{"compound": "BiSbS2Te", "space_group": "Cm", "method": "PET-OMAD-S+D3(BJ) (machine-learned potential)", "remark": "doubtful: the cell and its end members may not have kept one structure", "ΔE_mix vs. R3m Bi2S2Te and R3m Sb2S2Te [meV per atom]": -1.433}
{"compound": "BiSb3S4Te2", "space_group": "Cm", "method": "r2SCAN0", "remark": "doubtful: it includes the strain energy of another functional's geometry", "ΔE_mix vs. R3m Bi2S2Te and R3m Sb2S2Te [meV per atom]": -14.71}
{"compound": "Bi3SbS4Te2", "space_group": "Cm", "method": "PET-OMAD-S+D3(BJ) (machine-learned potential)", "remark": "doubtful: the cell and its end members may not have kept one structure", "ΔE_mix vs. R3m Bi2S2Te and R3m Sb2S2Te [meV per atom]": -6.215}